r²SCAN gives the Fe-Ni-Pt compound FeNi6Pt5 (Immm, orthorhombic) a D(EF) with spin-orbit interaction of 1.08 per eV per atom and a cohesive energy including spin-orbit coupling of 4.95 eV atom⁻¹.
r2SCAN+rVV10 gives Ag2AlTe3 (Cc) a D(EF) with spin-orbit interaction of 0.46 per eV per atom.
r²SCAN predicts that the Ta-Mo-Ir-Pt compound TaMoIrPt (Pmmm, orthorhombic) has a D(EF) with spin-orbit interaction of 0.44 per eV per atom.
r²SCAN gives YbB6 (ytterbium boride) (Pm-3m, cubic) a D(EF) with spin-orbit interaction of 0.50 per eV per atom.
r²SCAN gives Pt2AuIn (I4/mmm) a D(EF) with spin-orbit interaction of 0.27 per eV per atom.
r²SCAN predicts that Ba2AuGa7 (P4mm) has a D(EF) with spin-orbit interaction of 0.28 per eV per atom.
r²SCAN gives the Ca-Au-Al compound Ca3Au4Al4 (Immm, orthorhombic) a D(EF) with spin-orbit interaction of 0.44 per eV per atom.
r²SCAN gives the Sc-Pd-Pt compound ScPdPt2 (P4/mmm, tetragonal) a D(EF) with spin-orbit interaction of 0.77 per eV per atom.
r²SCAN gives the La-Al-Sn compound LaAlSn (P3m1, trigonal) a D(EF) with spin-orbit interaction of 0.09 per eV per atom.
r²SCAN gives AgAu3Zn4 (R-3m) a D(EF) with spin-orbit interaction of 0.24 per eV per atom.
r²SCAN gives Ir (P6_3/mmc, hexagonal) a D(EF) with spin-orbit interaction of 0.99 per eV per atom and a cohesive energy including spin-orbit coupling of 6.35 eV atom⁻¹. In the lab, Ir (Fm-3m) shows a cohesive energy of 159 kcal/mol (300 K).
r²SCAN gives AcPtAl4Si2 (actinium platinum aluminum silicide) (P4/mmm, tetragonal) a D(EF) with spin-orbit interaction of 0.26 per eV per atom.